Relaxed structures from a DFT study of CoCp2 adsorbed on a free monolayer of MoS2

They can include metastable forms and reference structures, such as a clean host or a free molecule. Learned potentials proposed many of the starting structures, and made any amorphous part.

A slab (C10CoH10Mo16S32, net moment 1 μB), relaxed in r2SCAN+rVV10 with the first atom held:
69
Lattice="12.6927 0 0 -6.3464 10.9922 0 0 0 24" pbc="T T F"
S 1.587 0.916 5
S 4.76 0.917 5
S 7.934 0.917 5
S 11.107 0.916 5
S 0.001 3.664 5
S 3.174 3.664 5
S 6.346 3.664 5
S 9.521 3.664 5.001
S -1.586 6.412 5.001
S 1.588 6.413 5
S 4.761 6.412 5
S 7.933 6.413 5.001
S -3.173 9.161 5
S 0.002 9.161 5
S 3.176 9.162 4.999
S 6.347 9.161 5
Mo 0.001 1.831 6.554
Mo 3.173 1.832 6.555
Mo 6.347 1.832 6.554
Mo 9.521 1.831 6.554
Mo -1.586 4.58 6.555
Mo 1.588 4.58 6.553
Mo 4.76 4.581 6.554
Mo 7.932 4.58 6.553
Mo -3.173 7.329 6.554
Mo 0.001 7.329 6.553
Mo 3.176 7.33 6.552
Mo 6.346 7.33 6.554
Mo -4.76 10.077 6.554
Mo -1.586 10.078 6.553
Mo 1.59 10.078 6.553
Mo 4.761 10.077 6.555
S 1.587 0.916 8.108
S 4.761 0.916 8.108
S 7.934 0.916 8.107
S 11.108 0.916 8.108
S 0.003 3.662 8.106
S 3.174 3.664 8.108
S 6.346 3.664 8.107
S 9.518 3.662 8.105
S -1.585 6.413 8.107
S 1.591 6.415 8.102
S 4.76 6.413 8.107
S 7.93 6.411 8.105
S -3.174 9.164 8.106
S 0.004 9.162 8.103
S 3.175 9.161 8.107
S 6.348 9.161 8.108
H -1.862 4.372 10.523
H -3.496 7.182 10.511
H 0.45 5.746 10.571
H -1.167 8.527 10.574
C -1.315 4.652 11.411
C -0.086 5.388 11.438
C -2.989 7.522 11.402
C -1.746 8.234 11.437
Co -1.548 6.442 12.407
C -1.706 4.408 12.747
C -3.402 7.299 12.736
C 0.299 5.569 12.791
C -1.409 8.48 12.793
H 8.413 6.756 13.048
H 10.084 3.91 13.066
H 1.168 6.104 13.139
H -0.519 8.977 13.146
C -0.731 5.013 13.604
C -2.402 7.854 13.599
H -0.763 5.03 14.683
H -2.411 7.816 14.678

A slab (C10CoH10Mo16S32, net moment 1 μB), relaxed in r2SCAN+rVV10 with the first atom held:
69
Lattice="12.6927 0 0 -6.3464 10.9922 0 0 0 24" pbc="T T F"
S 1.587 0.916 5
S 4.757 0.918 5.002
S 7.928 0.917 4.998
S 11.104 0.917 4.996
S 0.001 3.666 4.996
S 3.173 3.664 5
S 6.342 3.665 4.998
S 9.517 3.668 4.993
S -1.588 6.417 4.997
S 1.585 6.414 4.997
S 4.759 6.412 4.999
S 7.93 6.417 4.998
S -3.175 9.163 5.002
S -0.003 9.162 5
S 3.171 9.161 4.998
S 6.345 9.162 5
Mo -0.002 1.834 6.55
Mo 9.516 1.835 6.547
Mo -1.587 4.584 6.547
Mo 7.929 4.584 6.549
Mo 3.171 1.834 6.556
Mo 6.343 1.835 6.554
Mo 1.587 4.583 6.551
Mo 4.758 4.582 6.554
Mo -3.175 7.33 6.553
Mo -0.002 7.33 6.553
Mo 3.171 7.327 6.551
Mo 6.344 7.33 6.553
Mo -4.762 10.078 6.555
Mo -1.589 10.078 6.556
Mo 1.584 10.078 6.552
Mo 4.758 10.078 6.551
S 1.582 0.918 8.108
S 4.758 0.918 8.109
S 7.933 0.919 8.106
S 11.101 0.922 8.099
S 0 3.667 8.1
S 3.171 3.667 8.107
S 6.346 3.667 8.107
S 9.517 3.67 8.094
S -1.588 6.412 8.106
S 1.586 6.413 8.106
S 4.758 6.414 8.107
S 7.931 6.413 8.106
S -3.175 9.161 8.108
S -0.001 9.161 8.108
S 3.172 9.157 8.1
S 6.343 9.162 8.107
H -1.371 3.205 10.549
H 3.112 10.585 10.58
H 5.77 10.974 10.702
H 8.69 2.684 10.755
C 10.761 3.132 11.469
C 3.701 10.635 11.483
C 5.113 10.829 11.546
C 9.365 2.845 11.582
Co 10.42 1.364 12.507
C -1.405 3.209 12.779
C 3.201 10.502 12.815
C 5.472 10.908 12.912
C 9.016 2.827 12.964
H -0.369 3.365 13.037
H 2.169 10.351 13.091
H 0.114 0.109 13.298
H 8.035 2.629 13.367
C 10.209 3.009 13.707
C 4.288 10.701 13.7
H 10.297 2.996 14.782
H 4.238 10.716 14.778
